Simulation summary

[DFT (PBE)] TiWO4 in P-421m: lattice constant a = 4.797 Å, unit-cell edge length c = 5.787 Å, crystallographic density Dx = 7.373 g/cm^3, mean nearest-neighbour (NN) spacing = 1.975 Å, shortest nearest-neighbor distance = 1.970 Å
[DFT (PBEsol)] IrRh2Sn in I4/mmm, Ru_Ir, 1 out of 8: ΔE_sub = 0.03 eV
[MACE-MPA-0+D3(BJ) (machine-learned potential)] HfZrS3Se in P3m1, neutral V_S (site 2 of 3), 24-atom supercell, referenced to the pure elements: formation enthalpy = 3.87 eV
[DFT (PBEsol)] ilmenite CdSnO3 in R-3, (0001) surface, 5.0 Å film: ionization potential = 6.12 eV